- fluorine incorporated in place of oxygen in an amorphous oxide of In, Ga and Zn in the atomic ratio 2:1:3, on a threefold-coordinated O site with Zn (1.85, 2.10 Å) and In (2.15 Å) neighbors in the pristine host: r²SCAN (remark: a learned potential made the glass; not checked against measurements; one site in one model) Fermi level, counted upwards from the conduction band minimum, at which the ion takes two electrons and parts into a neutral O vacancy and a distant ion (charge +1) 0.93 eV
- F_O defect in a-Ga-Zn-O (Ga/Zn = 1/5), at an O site with original Zn–O bond lengths of 1.89, 1.94, 1.96 and 2.19 Å: r²SCAN (remark: a learned potential made the glass; not checked against measurements; one site in one model) Fermi level, counted upwards from the conduction band minimum, at which the ion takes two electrons and parts into a neutral O vacancy and a distant ion (charge +1) 0.26 eV
- F_O defect in a-Ga-Zn-O (Ga/Zn = 1/1), parent site O, CN = 4: Ga (1.83 Å), Zn (1.97, 2.07, 2.31 Å): r²SCAN (remark: a learned potential made the glass; not checked against measurements; one site in one model) Fermi level, counted upwards from the conduction band minimum, at which the ion takes two electrons and parts into a neutral O vacancy and a distant ion (charge +1) 0.24 eV
- F_O in a-InGaZnO₄ (cooling rate 3 K/ps), O site originally coordinated by Ga (1.84 Å) and two In (2.06 and 2.12 Å): HSE06 (relaxed in HSE06) (remark: a learned potential made the glass; not checked against measurements; one site in one model) Fermi level, counted upwards from the conduction band minimum, at which the ion takes two electrons and parts into a neutral O vacancy and a distant ion (charge +1) 0.62 eV
- fluorine incorporated in place of oxygen in an amorphous oxide of In, Ga and Zn in the atomic ratio 2:1:1, O site originally coordinated by Ga (1.87 Å) and two In (2.10 and 2.25 Å): HSE (remark: a learned potential made the glass; not checked against measurements; one site in one model) Fermi level, counted upwards from the conduction band minimum, at which the ion takes two electrons and parts into a neutral O vacancy and a distant ion (charge +1) 0.81 eV
- fluorine incorporated in place of oxygen in an amorphous oxide of In, Ga and Zn in the atomic ratio 1:1:2, O site, original bond lengths Ga–O 1.92 Å, Zn–O 1.94 and 2.03 Å, In–O 2.20 Å: HISS (remark: a learned potential made the glass; not checked against measurements; one site in one model) Fermi level, counted upwards from the conduction band minimum, at which the ion takes two electrons and parts into a neutral O vacancy and a distant ion (charge +1) 0.20 eV
- one Cl atom replacing one O atom in a-In₂O₃, at an O site with original In–O bond lengths of 2.05, 2.11, 2.20 and 2.23 Å: r²SCAN (remark: a learned potential made the glass; not checked against measurements; one site in one model) Fermi level, counted upwards from the conduction band minimum, at which the ion takes two electrons and parts into a neutral O vacancy and a distant ion (charge +1) 0.73 eV
- chlorine incorporated in place of oxygen in an amorphous oxide of In, Ga and Zn in the atomic ratio 1:4:1, on O site, pre-defect bond distances to Ga/Zn/In = 1.82/1.96/2.08 Å: HSE (remark: a learned potential made the glass; not checked against measurements; one site in one model) Fermi level, counted upwards from the conduction band minimum, at which the ion takes two electrons and parts into a neutral O vacancy and a distant ion (charge +1) 0.18 eV
- Cl on O's site in amorphous In-Zn oxide (In:Zn = 1:5), at an O site originally bonded to Zn at 1.96 Å, Zn at 1.98 Å, Zn at 2.00 Å, In at 2.23 Å: HSE06 (relaxed in HSE06) (remark: a learned potential made the glass; not checked against measurements; one site in one model) Fermi level, counted upwards from the conduction band minimum, at which the ion takes two electrons and parts into a neutral O vacancy and a distant ion (charge +1) 0.78 eV
- fluorine incorporated in place of oxygen in an amorphous oxide of In, Ga and Zn in the atomic ratio 5:1:6, fourfold O site in the pristine host, with Ga at 1.90 Å, Zn at 1.97 and 2.12 Å, and In at 2.11 Å: HSE06 (relaxed in HSE06) (remark: a learned potential made the glass; not checked against measurements; one site in one model) Fermi level, counted upwards from the conduction band minimum, at which the ion takes two electrons and parts into a neutral O vacancy and a distant ion (charge +1) 0.76 eV
- Cl_O defect in a-In-Ga-O (In/Ga = 1/5), on a threefold-coordinated O site with Ga (1.87, 1.89 Å) and In (2.13 Å) neighbors in the pristine host: DD-PBE0 (remark: a learned potential made the glass; not checked against measurements; one site in one model; includes a lasting rearrangement of the glass) Fermi level, counted upwards from the conduction band minimum, at which the ion takes two electrons and parts into a neutral O vacancy and a distant ion (charge +1) -0.15 eV
- F on O's site in amorphous In-Ga-Zn oxide (In:Ga:Zn = 3:1:1), at an O site originally bonded to Ga at 2.00 Å, In at 2.19 Å, In at 2.32 Å, In at 2.34 Å: r²SCAN (remark: a learned potential made the glass; not checked against measurements; one site in one model) Fermi level, counted upwards from the conduction band minimum, at which the ion takes two electrons and parts into a neutral O vacancy and a distant ion (charge +1) 1.53 eV
- chlorine incorporated in place of oxygen in an amorphous oxide of In, Ga and Zn in the atomic ratio 4:1:1, parent site O, CN = 4: Zn (2.02 Å), In (2.16, 2.16, 2.39 Å): r²SCAN (remark: a learned potential made the glass; not checked against measurements; one site in one model) Fermi level, counted upwards from the conduction band minimum, at which the ion takes two electrons and parts into a neutral O vacancy and a distant ion (charge +1) 0.94 eV
- fluorine incorporated in place of oxygen in an amorphous oxide of In, Ga and Zn in the atomic ratio 10:1:1, parent site O, CN = 4: Zn (2.03 Å), In (2.13, 2.16, 2.37 Å): DD-PBE0 (remark: a learned potential made the glass; not checked against measurements; one site in one model; includes a lasting rearrangement of the glass) Fermi level, counted upwards from the conduction band minimum, at which the ion takes two electrons and parts into a neutral O vacancy and a distant ion (charge +1) 0.34 eV
- F_O defect in a-In-Zn-O (In/Zn = 2/1), parent site O, CN = 4: Zn (1.98 Å), In (2.12, 2.12, 2.59 Å): HSE06 (relaxed in HSE06) (remark: a learned potential made the glass; not checked against measurements; one site in one model) Fermi level, counted upwards from the conduction band minimum, at which the ion takes two electrons and parts into a neutral O vacancy and a distant ion (charge +1) 1.32 eV
- F_O defect in a-Ga-Zn-O (Ga/Zn = 5/1), site mean: r²SCAN (remark: a learned potential made the glass; not checked against measurements) Fermi level, counted upwards from the conduction band minimum, at which the ion takes two electrons and parts into a neutral O vacancy and a distant ion (charge +1) 0.14 eV
- F on O's site in amorphous In-Ga oxide (In:Ga = 3:1), mean over 4 sites with 3 In + 1 Ga around the replaced O: HSE (remark: a learned potential made the glass; not checked against measurements; the sites that gave a value needn't be typical; some of the neutral vacancies are shallow in r2SCAN, and may ionise in a larger cell) Fermi level, counted upwards from the conduction band minimum, at which the ion takes two electrons and parts into a neutral O vacancy and a distant ion (charge +1) 0.89 eV
- F on O's site in amorphous In-Ga-Zn oxide (In:Ga:Zn = 2:1:2), at an O site originally bonded to Ga at 1.94 Å, Zn at 1.98 Å, Zn at 1.99 Å, In at 2.22 Å: HISS (remark: a learned potential made the glass; not checked against measurements; one site in one model) Fermi level, counted upwards from the conduction band minimum, at which the ion takes two electrons and parts into a neutral O vacancy and a distant ion (charge +1) 0.78 eV
- chlorine incorporated in place of oxygen in an amorphous oxide of In, Ga and Zn in the atomic ratio 3:2:1, O site originally coordinated by Ga (1.84 Å) and two In (2.08 and 2.11 Å): HSE (remark: a learned potential made the glass; not checked against measurements; one site in one model; a lower form exists; it settled at another place or with other bonds; includes a lasting rearrangement of the glass) Fermi level, counted upwards from the conduction band minimum, at which the ion takes two electrons and parts into a neutral O vacancy and a distant ion (charge +1) 0.89 eV
- one F atom replacing one O atom in a-Ga₂O₃, at the position of a host O atom formerly bound to Ga (1.79 Å), Ga (1.86 Å) and Ga (1.98 Å): HSE (remark: a learned potential made the glass; not checked against measurements; one site in one model) Fermi level, counted upwards from the conduction band minimum, at which the ion takes two electrons and parts into a neutral O vacancy and a distant ion (charge +1) -0.41 eV
- F on O's site in amorphous In-Ga oxide (In:Ga = 1:2), at an O site originally bonded to Ga at 1.83 Å, In at 2.06 Å, In at 2.15 Å: r²SCAN (remark: a learned potential made the glass; not checked against measurements; one site in one model; it settled at another place or with other bonds; includes a lasting rearrangement of the glass) Fermi level, counted upwards from the conduction band minimum, at which the ion takes two electrons and parts into a neutral O vacancy and a distant ion (charge +1) 0.42 eV
- F on O's site in amorphous In-Ga-Zn oxide (In:Ga:Zn = 1:2:1), at an O site originally bonded to Ga at 1.95 Å, Ga at 1.98 Å, Zn at 2.03 Å, In at 2.16 Å: HSE06 (relaxed in HSE06) (remark: a learned potential made the glass; not checked against measurements; one site in one model) Fermi level, counted upwards from the conduction band minimum, at which the ion takes two electrons and parts into a neutral O vacancy and a distant ion (charge +1) 0.62 eV
- Cl_O defect in a-In-Zn-O (In/Zn = 1/3), site: O, original first shell: 3 Zn at 1.95/1.98/2.01 Å + 1 In at 2.22 Å: HSE (remark: a learned potential made the glass; not checked against measurements; one site in one model) Fermi level, counted upwards from the conduction band minimum, at which the ion takes two electrons and parts into a neutral O vacancy and a distant ion (charge +1) 0.99 eV